Computed values

* clean Si(001)-2×1, band of the antisymmetric deformation of SiH3 bonded to Ge (2 modes per cell) at the reacting site after the step SiH4(g) → SiH3* + H* (at neighbouring atoms of two dimers in one row (bare Si and bare Ge)), 2.4 nm² cell: PBEsol (remark: the product may have lower forms) intensity-weighted harmonic frequency ΣI_iω_i/ΣI_i 888 cm-1
* low-cristobalite SiO2(101) (single-silanol coverage: 4.9 nm⁻²), band of the antisymmetric Si-C stretch of CH3 bonded to Si (mixed with the rock of CH3 bonded to Si; skeletal bend at Si bonded to two C, N and O; one mode per cell) at the reacting site after the step O-H* + SiMe2(NMe2)2 → O-SiMe2(NMe2)* + HNMe2, cell covering 1.6 square nanometres: rev-vdW-DF2 (remark: such values missed their lab check in r2SCAN+rVV10; the product may have lower forms) ω_harm 791 cm-1